First-principles data

We ran PET-OMAD-S (machine-learned potential) on TaNbSb2 (No. 1) (ordering with P1 symmetry, 56% of pairs unlike) and found that its formation energy is -0.13 eV per atom.
When Ga2AlAs3 (No. 8) is calculated with DFT-PBEsol, the formation energy is -0.34 eV per atom.
As measured, MnSe (Fm-3m) has a formation enthalpy of -0.802 eV/atom (298 K). We ran DFT-r2SCAN on manganese monoselenide (MnSe) (No. 166) (remark: doubtful: it includes the strain energy of another functional's geometry) and found that its formation energy is -0.90 eV per atom.
When SnMgO2 (No. 8) is calculated with r²SCAN+D3(BJ) (remark: doubtful: it includes the strain energy of another functional's geometry), the formation energy is -2.09 eV per atom.
We ran DFT (LDA) on Mn2Co2N (Cmmm) (remark: doubtful: it includes the strain energy of another functional's geometry) and found that its formation energy is -0.19 eV per atom.
When Ti2TaWCo8 (No. 160) is calculated with SevenNet-0 (machine-learned potential), the formation energy is -0.26 eV per atom.
Measurements on AgSbSe2 (Fm-3m) find a formation enthalpy of -91 kJ/mol (298 K, EMF). We ran DFT-PBEsol on silver antimony diselenide (AgSbSe2) (No. 166) and found that its formation energy is -0.18 eV per atom.
We ran DFT (LDA) on GaAlPAs (No. 160) and found that its formation energy is -0.46 eV per atom.
We ran DFT (LDA) on InSc3O6 (No. 146) (remark: doubtful: it includes the strain energy of another functional's geometry) and found that its formation energy is -3.37 eV per atom.
We ran LAK on cubic lead hafnium oxide and found that its formation energy is -2.92 eV per atom.
When ZrNiAuIn (No. 99) is calculated with DFT-PBE, the formation energy is -0.34 eV per atom.
We ran DFT-PBE on FePdSb6 (No. 12) and found that its formation energy is -0.19 eV per atom.